{"compound": "aminated monoclinic HfO2(001), with 3.8 bridging NH2 and 3.8 bridging OH per nm²", "system": "surface N atom (bonded to 2 H, O and Hf; donating an H bond to O; 0.1 Å above the adsorbate-free surface's top heavy atom) beside reacted XeF2 (split into Xe (with no bond to the surface) and 2 × F (on Hf)), coverage 0.95 per nm²", "method": "r2SCAN ΔSCF on r2SCAN+rVV10 geometries", "remark": "its lab check passed, but had no case like this; the surface is metastable, as it has a lower form; other products may be lower; less sure, as electrons probably drifted into a level that the hole pulls down", "N 1s core ionization energy (relative to the vacuum level of the surface with no adsorbate, calibrated using one experimental peak) [eV]": 406.17}
{"compound": "low-cristobalite SiO2 (101) facet terminated by single silanols at 4.9/nm²", "system": "N atom (in a molecule with no bond to the surface; bonded to 2 H and N; accepting an H bond from O, donating an H bond to O) of intact adsorbed Me2NNH2, adsorbed at an areal density of 0.61/nm²", "method": "r2SCAN ΔSCF on r2SCAN+rVV10 geometries", "remark": "its lab check passed, but had no case like this", "N 1s core ionization energy (relative to the vacuum level of the surface with no adsorbate, calibrated using one experimental peak) [eV]": 406.35}
{"compound": "beta-Si3N4 (0001) (clean surface)", "system": "surface N atom (bonded to 2 Si, and to C of the adsorbate; 0.3 Å below the adsorbate-free surface's top heavy atom) beside reacted hexafluorobutadiene (split into C2F3 (on N and Si), C2F2 (on N and Si) and F (on Si)), adsorbed at an areal density of 0.67/nm²", "method": "PBEsol ΔSCF on r2SCAN+rVV10 geometries", "remark": "its lab check passed, but had no case like this; the surface is metastable, as it has a lower form; other products may be lower", "N 1s core ionization energy (relative to the vacuum level of the surface with no adsorbate, calibrated using one experimental peak) [eV]": 404.16, "N 1s relative binding energy (substrate line set to zero) [eV]": 1.34}
{"compound": "hydroxylated (001) face of monoclinic-phase ZrO2 bearing 7.5 bridging OH groups per square nanometer", "system": "N atom (in C9H17N2Zr; bonded to 2 C and Zr) of the adsorbed product of the step O-H* + ZrCp(NMe2)3 → O-Zr(C5H5)(NMe2)2* + HNMe2, adsorbed at an areal density of 0.93/nm²", "method": "HSE06 ΔSCF on r2SCAN+rVV10 geometries", "remark": "its lab check passed, but had no case like this; the product may have lower forms", "N 1s core ionization energy (relative to the vacuum level of the surface with no adsorbate, calibrated using one experimental peak) [eV]": 402.26}